DFT results

We ran DFT-r2SCAN on TaC (tantalum carbide) (Cmcm) and found that its density of states within about 0.2 eV of the Fermi level is 0.253 states/eV per atom and its mean Fermi velocity is 7.664 10⁵ m/s. We ran HSEsol on AgSrF4 (I4/mcm) and found that its density of states within about 0.4 eV of the Fermi level is 0.439 states/eV per atom.